First-principles data

Crystal  Case  Method  Shortest N–Ru bond length between adsorbate and surface [Å]  N–H bond length in the adsorbate [Å]
NH$_{3}$ on Ru(0001) with 5.9 preadsorbed N atoms per nm²  supercell area of 1.02 nm²  rev-vdW-DF2  2.19  1.03